Simulation summary

According to SCAN, L10 NbIr has a DOS near E_F (about ±0.4 eV) of 0.770 states/eV per atom.

At the HSE06 level, a (001) slab of In6GaBi2 intermetallic (about 8 Å thick (on the ordered crystal's own axes), with Hg for the outermost In) shows a calculated bandgap of 0.00 eV.